{"formula": "K2PtTe2", "sg": "Immm", "case": "(010) surface, ending in Te over K2Pt, from the bulk band edges", "xc": "r²SCAN+rVV10", "ionization potential [eV]": 4.90}
{"formula": "kermesite (Sb2OS2)", "sg": "P-1", "case": "Sn on Sb's site, site 2i at 0.33 0.85 0.59, in the growth that favours it most", "xc": "r²SCAN+rVV10 with HSE06 band edges", "remark": "further charges may be stable", "formation energy with Fermi level at valence band top (charge +1) [eV]": 0.45, "formation energy with Fermi level at valence band top (charge -1) [eV]": 1.97}
{"formula": "A-type La2O3", "case": "N_O", "xc": "DFT (r2SCAN)", "remark": "the host may rearrange around N_O(+2); N_O(+3) may not be converged", "metastable transition level above valence band (+3/+2) [eV]": 0.84}
{"formula": "Sr6Al7O16F", "sg": "I-42d", "case": "interstitial O, in the growth that favours it most", "xc": "r²SCAN with HSE06 band edges", "formation energy with Fermi level at valence band top (charge +1) [eV]": 1.11, "formation energy with Fermi level at valence band top (charge 0) [eV]": 1.81, "formation energy with Fermi level at valence band top (charge -2) [eV]": 7.87}